Simulation summary

reaction Ru(hfac)2(CO)2* → Ru(hfac)2(CO)* + CO* on Ru(0001), hfac: hexafluoroacetylacetonate; harmonic transition-state theory on rev-vdW-DF2 (remark: this method missed its lab check on barriers); log10 of the forward rate constant in s⁻¹ (200 °C): 9.2; log10 of the forward rate constant in s⁻¹ (300 °C): 9.9; log10 of the forward rate constant in s⁻¹ (400 °C): 10.4; log10 of the backward rate constant in s⁻¹ (300 °C, per site at unit coverages): -5.2; log10 of the reaction probability per collision from the gas (300 °C): 0.0
surface reaction Al(N(CH3)2)F2(ads) → AlF2(ads) + N(CH3)2(ads) on the Al termination of Al3Ti(110); harmonic transition-state theory on RPBE//rev-vdW-DF2; log10 of the forward rate constant in s⁻¹ (200 °C): 3.8; log10 of the forward rate constant in s⁻¹ (300 °C): 5.4; log10 of the forward rate constant in s⁻¹ (400 °C): 6.6; log10 of the backward rate constant in s⁻¹ (300 °C, per site at unit coverages): 7.9; log10 of the reaction probability per collision from the gas (300 °C): -0.3
SiCl2CH3* → CH3* + SiCl2* step on the Si-terminated IrSi(011) surface, indexed with b < a < c; harmonic transition-state theory on optB88-vdW//rev-vdW-DF2 (remark: the same calculation in rev-vdW-DF2 missed its lab check on barriers); log10 of the forward rate constant in s⁻¹ (200 °C): 2.7; log10 of the forward rate constant in s⁻¹ (300 °C): 4.4; log10 of the forward rate constant in s⁻¹ (400 °C): 5.6; log10 of the backward rate constant in s⁻¹ (300 °C, per site at unit coverages): 0.4
elementary step Ta((CH3)3CN)(NH)* → Ta(NH)* + (CH3)3CN* over ε-TaN(10-11) with N termination; harmonic transition-state theory on optB88-vdW//rev-vdW-DF2 (remark: the same calculation in rev-vdW-DF2 missed its lab check on barriers; the saddle has no imaginary mode on a rigid slab); log10 of the forward rate constant in s⁻¹ (200 °C): -2.0; log10 of the forward rate constant in s⁻¹ (300 °C): 0.5; log10 of the forward rate constant in s⁻¹ (400 °C): 2.2; log10 of the backward rate constant in s⁻¹ (300 °C, per site at unit coverages): -0.4
surface dissociation step CH2NCHC* + * → CHNCHC* + H* on Co/Si-terminated CoSi(100); harmonic transition-state theory on rev-vdW-DF2 (remark: this method missed its lab check on barriers); log10 of the forward rate constant in s⁻¹ (200 °C): 6.7; log10 of the forward rate constant in s⁻¹ (300 °C): 7.9; log10 of the forward rate constant in s⁻¹ (400 °C): 8.8; log10 of the backward rate constant in s⁻¹ (300 °C, per site at unit coverages): 8.3
surface dissociation step CH3N(CH2)CH3* + * → CH3N(CH2)CH2* + H* on Al/Sc-terminated Al3Sc(111); harmonic transition-state theory on rev-vdW-DF2 (remark: this method missed its lab check on barriers); log10 of the forward rate constant in s⁻¹ (200 °C): 1.5; log10 of the forward rate constant in s⁻¹ (300 °C): 3.5; log10 of the forward rate constant in s⁻¹ (400 °C): 4.9; log10 of the backward rate constant in s⁻¹ (300 °C, per site at unit coverages): 1.7
reaction B2* → 2 B* on Al-terminated RuAl(100); harmonic transition-state theory on rev-vdW-DF2 (remark: this method missed its lab check on barriers; the saddle has no imaginary mode on a rigid slab); log10 of the forward rate constant in s⁻¹ (200 °C): -1.2; log10 of the forward rate constant in s⁻¹ (300 °C): 1.3; log10 of the forward rate constant in s⁻¹ (400 °C): 3.2
the reaction CHCHCHCHCHCH* → CHCHCHCHCHC* + H* on Al-terminated γ-TiAl(110); harmonic transition-state theory on optB88-vdW//rev-vdW-DF2 (remark: the same calculation in rev-vdW-DF2 missed its lab check on barriers); log10 of the forward rate constant in s⁻¹ (200 °C): 8.2; log10 of the forward rate constant in s⁻¹ (300 °C): 9.1; log10 of the forward rate constant in s⁻¹ (400 °C): 9.7; log10 of the backward rate constant in s⁻¹ (300 °C, per site at unit coverages): 2.9
SiBr2(CH3)2* → SiBr2CH3* + CH3* on Mo(110); harmonic transition-state theory on RPBE//rev-vdW-DF2 (remark: the path may rise further; only an estimate, as no saddle converged; further bonds break past the saddle; the reactant is unbound in this method, so this means little); log10 of the forward rate constant in s⁻¹ (200 °C): 9.7; log10 of the forward rate constant in s⁻¹ (300 °C): 10.2; log10 of the forward rate constant in s⁻¹ (400 °C): 10.5
reaction Cu(Me-amd)* + H* → Cu* + HMe-amd* on Cu(111), HMe-amd: N,N'-dimethylacetamidine, Me-amd: N,N'-dimethylacetamidinate; harmonic transition-state theory on r2SCAN+rVV10//rev-vdW-DF2 (remark: the same calculation in rev-vdW-DF2 missed its lab check on barriers; the saddle is only one stage's, and another may be higher; DFT didn't follow the whole path); log10 of the forward rate constant in s⁻¹ (200 °C, per site at unit coverages): 4.1; log10 of the forward rate constant in s⁻¹ (300 °C, per site at unit coverages): 5.8; log10 of the forward rate constant in s⁻¹ (400 °C, per site at unit coverages): 7.0; log10 of the backward rate constant in s⁻¹ (300 °C, per site at unit coverages): 8.4
reaction Ru(dmbd)(CO)3* → Ru(CH3C(CH2)C(CH2)CH2)(CO)3* + H* on Ru/Si-terminated CsCl-type RuSi(110), dmbd: 2,3-dimethylbutadiene; harmonic transition-state theory on r2SCAN+rVV10//rev-vdW-DF2 (remark: the same calculation in rev-vdW-DF2 missed its lab check on barriers); log10 of the forward rate constant in s⁻¹ (200 °C): 1.7; log10 of the forward rate constant in s⁻¹ (300 °C): 3.6; log10 of the forward rate constant in s⁻¹ (400 °C): 4.9; log10 of the backward rate constant in s⁻¹ (300 °C, per site at unit coverages): -5.2; log10 of the reaction probability per collision from the gas (300 °C): -5.5
PFO(a) → PO(a) + F(a) on the Rh(111) facet; harmonic transition-state theory on optB88-vdW//rev-vdW-DF2 (remark: the same calculation in rev-vdW-DF2 missed its lab check on barriers); log10 of the forward rate constant in s⁻¹ (200 °C): 4.6; log10 of the forward rate constant in s⁻¹ (300 °C): 6.2; log10 of the forward rate constant in s⁻¹ (400 °C): 7.3; log10 of the backward rate constant in s⁻¹ (300 °C, per site at unit coverages): 8.5
cyclo[C(CH2CH3)CH2CH2CH2CH2]* -> cyclo[C(CH2CH3)CH2CH2CH2CH]* + H* on Si-terminated NiSi2(111); harmonic transition-state theory on RPBE//rev-vdW-DF2; log10 of the forward rate constant in s⁻¹ (200 °C): -0.4; log10 of the forward rate constant in s⁻¹ (300 °C): 2.0; log10 of the forward rate constant in s⁻¹ (400 °C): 3.8; log10 of the backward rate constant in s⁻¹ (300 °C, per site at unit coverages): 5.6
reaction Al(EtCp)(CH3)* → Al(EtCp)* + CH3* on Al/Ni-terminated NiAl(110); harmonic transition-state theory on optB88-vdW//rev-vdW-DF2 (remark: the same calculation in rev-vdW-DF2 missed its lab check on barriers); log10 of the forward rate constant in s⁻¹ (200 °C): 8.3; log10 of the forward rate constant in s⁻¹ (300 °C): 9.0; log10 of the forward rate constant in s⁻¹ (400 °C): 9.4; log10 of the backward rate constant in s⁻¹ (300 °C, per site at unit coverages): 10.6
reaction Mo(cyclo[CCHCHCHCHCH])* → Mo* + cyclo[CCHCHCHCHCH]* on Si-terminated tetragonal MoSi2(112); harmonic transition-state theory on r2SCAN+rVV10//rev-vdW-DF2 (remark: the same calculation in rev-vdW-DF2 missed its lab check on barriers; DFT didn't follow the whole path); log10 of the forward rate constant in s⁻¹ (200 °C): -6.3; log10 of the forward rate constant in s⁻¹ (300 °C): -2.8; log10 of the forward rate constant in s⁻¹ (400 °C): -0.4; log10 of the backward rate constant in s⁻¹ (300 °C, per site at unit coverages): 10.2
surface dissociation step CH2CCHCCH* + * → CHCCHCCH* + H* on Al/Ir-terminated IrAl(110); harmonic transition-state theory on r2SCAN+rVV10//rev-vdW-DF2 (remark: the same calculation in rev-vdW-DF2 missed its lab check on barriers); log10 of the forward rate constant in s⁻¹ (200 °C): 9.3; log10 of the forward rate constant in s⁻¹ (300 °C): 10.0; log10 of the forward rate constant in s⁻¹ (400 °C): 10.5; log10 of the backward rate constant in s⁻¹ (300 °C, per site at unit coverages): 7.0; log10 of the reaction probability per collision from the gas (300 °C): 0.0
dissociation step MoO(NH)(OH)(ad) → MoO(NH)(ad) + OH(ad) on β-Mo2N(001) with mixed Mo/N termination; harmonic transition-state theory on RPBE//rev-vdW-DF2 (remark: the program warned about an electronic state); log10 of the forward rate constant in s⁻¹ (200 °C): 7.7; log10 of the forward rate constant in s⁻¹ (300 °C): 8.6; log10 of the forward rate constant in s⁻¹ (400 °C): 9.3; log10 of the backward rate constant in s⁻¹ (300 °C, per site at unit coverages): 8.6
CNC(CH2)NC* → CH2CNC* + CN* on Co(0001); harmonic transition-state theory on rev-vdW-DF2 (remark: this method missed its lab check on barriers); log10 of the forward rate constant in s⁻¹ (200 °C): 0.7; log10 of the forward rate constant in s⁻¹ (300 °C): 2.7; log10 of the forward rate constant in s⁻¹ (400 °C): 4.1; log10 of the backward rate constant in s⁻¹ (300 °C, per site at unit coverages): 4.7
the reaction Co(Me-amd)* → Co(CH3NC(CH2)NCH3)* + H* on Si-terminated CoSi2(111), Me-amd: N,N'-dimethylacetamidinate; harmonic transition-state theory on rev-vdW-DF2 (remark: this method missed its lab check on barriers); log10 of the forward rate constant in s⁻¹ (200 °C): -3.3; log10 of the forward rate constant in s⁻¹ (300 °C): -0.7; log10 of the forward rate constant in s⁻¹ (400 °C): 1.1; log10 of the backward rate constant in s⁻¹ (300 °C, per site at unit coverages): 6.8
SiBrI* → SiI* + Br* on the Si-terminated NbSi2(10-12) surface; harmonic transition-state theory on r2SCAN+rVV10//rev-vdW-DF2 (remark: the same calculation in rev-vdW-DF2 missed its lab check on barriers); log10 of the forward rate constant in s⁻¹ (200 °C): 10.3; log10 of the forward rate constant in s⁻¹ (300 °C): 10.7; log10 of the forward rate constant in s⁻¹ (400 °C): 10.9
HCHO* → HCO* + H* on Ir(111) already carrying 3.9 × 10¹⁴ CH/cm², supercell area of 1.03 nm²; harmonic transition-state theory on RPBE//rev-vdW-DF2 (remark: the saddle is mainly another motion than the bond's breaking); log10 of the forward rate constant in s⁻¹ (200 °C): 11.2; log10 of the forward rate constant in s⁻¹ (300 °C): 11.4; log10 of the forward rate constant in s⁻¹ (400 °C): 11.6; log10 of the backward rate constant in s⁻¹ (300 °C, per site at unit coverages): 5.3
reaction Al(Cp)* → Al* + (Cp)* on Al/Rh-terminated RhAl(110); harmonic transition-state theory on RPBE//rev-vdW-DF2 (remark: DFT didn't follow the whole path); log10 of the forward rate constant in s⁻¹ (200 °C): -4.4; log10 of the forward rate constant in s⁻¹ (300 °C): -1.5; log10 of the forward rate constant in s⁻¹ (400 °C): 0.5; log10 of the backward rate constant in s⁻¹ (300 °C, per site at unit coverages): 10.6; log10 of the reaction probability per collision from the gas (300 °C): 0.0
reaction CCHCHCHC* → CHCHCHC* + C* on Si-terminated ZrSi2(021) (axes c < a < b); harmonic transition-state theory on optB88-vdW//rev-vdW-DF2 (remark: the same calculation in rev-vdW-DF2 missed its lab check on barriers); log10 of the forward rate constant in s⁻¹ (200 °C): 3.5; log10 of the forward rate constant in s⁻¹ (300 °C): 5.1; log10 of the forward rate constant in s⁻¹ (400 °C): 6.2; log10 of the backward rate constant in s⁻¹ (300 °C, per site at unit coverages): 0.7
conversion of adsorbed CHCHCHCHC and adsorbed oxygen into adsorbed CHCCHCHC and adsorbed OH on W(110); harmonic transition-state theory on RPBE//rev-vdW-DF2; log10 of the forward rate constant in s⁻¹ (200 °C, per site at unit coverages): -2.9; log10 of the forward rate constant in s⁻¹ (300 °C, per site at unit coverages): -0.1; log10 of the forward rate constant in s⁻¹ (400 °C, per site at unit coverages): 1.9; log10 of the backward rate constant in s⁻¹ (300 °C, per site at unit coverages): 4.0
HI* dissociation to H* and I* on the Si-terminated (112) surface of tetragonal WSi2; harmonic transition-state theory on RPBE//rev-vdW-DF2; log10 of the forward rate constant in s⁻¹ (200 °C): 11.9; log10 of the forward rate constant in s⁻¹ (300 °C): 12.0; log10 of the forward rate constant in s⁻¹ (400 °C): 12.0; log10 of the backward rate constant in s⁻¹ (300 °C, per site at unit coverages): -3.4; log10 of the reaction probability per collision from the gas (300 °C): -3.3
the reaction Al(iPr-amd)I* → AlI* + iPr-amd* on Al-terminated θ-CuAl2(001), iPr-amd: N,N'-diisopropylacetamidinate; harmonic transition-state theory on rev-vdW-DF2 (remark: this method missed its lab check on barriers); log10 of the forward rate constant in s⁻¹ (200 °C): 7.7; log10 of the forward rate constant in s⁻¹ (300 °C): 8.8; log10 of the forward rate constant in s⁻¹ (400 °C): 9.5; log10 of the backward rate constant in s⁻¹ (300 °C, per site at unit coverages): 8.1
conversion of adsorbed CH3N(CH2)CH2CN(CH3)CH3 and adsorbed oxygen into adsorbed CH3N(CH)CH2CN(CH3)CH3 and adsorbed OH on Ni(111); harmonic transition-state theory on r2SCAN+rVV10//rev-vdW-DF2 (remark: the same calculation in rev-vdW-DF2 missed its lab check on barriers); log10 of the forward rate constant in s⁻¹ (200 °C, per site at unit coverages): 1.7; log10 of the forward rate constant in s⁻¹ (300 °C, per site at unit coverages): 3.8; log10 of the forward rate constant in s⁻¹ (400 °C, per site at unit coverages): 5.3; log10 of the backward rate constant in s⁻¹ (300 °C, per site at unit coverages): 3.8
the reaction Al(CH3CH(CH2)CH3)F* → AlF* + CH3CH(CH2)CH3* on Al-terminated Al3Ta(110); harmonic transition-state theory on r2SCAN+rVV10//rev-vdW-DF2 (remark: the same calculation in rev-vdW-DF2 missed its lab check on barriers; the saddle has no imaginary mode on a rigid slab); log10 of the forward rate constant in s⁻¹ (200 °C): 2.9; log10 of the forward rate constant in s⁻¹ (300 °C): 4.7; log10 of the forward rate constant in s⁻¹ (400 °C): 6.0; log10 of the backward rate constant in s⁻¹ (300 °C, per site at unit coverages): 12.5
reaction cyclo[CH2CH2CHCHCH]* → CpH* + H* on Si-terminated TiSi(210) (axes b < c < a); harmonic transition-state theory on r2SCAN+rVV10//rev-vdW-DF2 (remark: the same calculation in rev-vdW-DF2 missed its lab check on barriers); log10 of the forward rate constant in s⁻¹ (200 °C): 6.6; log10 of the forward rate constant in s⁻¹ (300 °C): 7.6; log10 of the forward rate constant in s⁻¹ (400 °C): 8.4; log10 of the backward rate constant in s⁻¹ (300 °C, per site at unit coverages): 8.8
reaction Ti(N(CH3)2)3* → Ti(N(CH3)2)2* + N(CH3)2* on Si-terminated C54-TiSi2(111); harmonic transition-state theory on optB88-vdW//rev-vdW-DF2 (remark: the same calculation in rev-vdW-DF2 missed its lab check on barriers; no saddle, as the path falls straight to the products); log10 of the forward rate constant in s⁻¹ (200 °C): 9.8; log10 of the forward rate constant in s⁻¹ (300 °C): 10.2; log10 of the forward rate constant in s⁻¹ (400 °C): 10.6; log10 of the backward rate constant in s⁻¹ (300 °C, per site at unit coverages): 8.1
hydrogen transfer from CH2CH* to the Sc/Si-terminated ScSi(010) surface (c < a < b axis convention) to give C2H2* and H*; harmonic transition-state theory on r2SCAN+rVV10//rev-vdW-DF2 (remark: the same calculation in rev-vdW-DF2 missed its lab check on barriers); log10 of the forward rate constant in s⁻¹ (200 °C): 0.7; log10 of the forward rate constant in s⁻¹ (300 °C): 2.6; log10 of the forward rate constant in s⁻¹ (400 °C): 4.0
the reaction CH3NC* → CH2NC* + H* on Ni-terminated δ-Ni2Si(100) (axes b < a < c); harmonic transition-state theory on RPBE//rev-vdW-DF2; log10 of the forward rate constant in s⁻¹ (200 °C): 2.2; log10 of the forward rate constant in s⁻¹ (300 °C): 4.0; log10 of the forward rate constant in s⁻¹ (400 °C): 5.3; log10 of the backward rate constant in s⁻¹ (300 °C, per site at unit coverages): 9.0